Computed values

## Mo (space group Im-3m), cleavage through a sheet of interstitial B in the (100) plane, 2.52 B per nm² or 1 per 4 primitive cells of the plane, neutral cell, cut between atomic planes 1.58 Å apart
r2SCAN+rVV10 on r2SCAN geometries results
remark: not checked against measurements; r2SCAN probably overstates the clean faces' magnetism
rigid ΔW_sep per B atom (doped minus pure crystal): -1.74 eV
critical stress σc for rigid cleavage, estimated at the r²SCAN peak-stress opening: 41.9 GPa
relative change in maximum cleavage stress with respect to the pristine crystal, estimated at the separation where the r²SCAN traction peaks: -6.0 %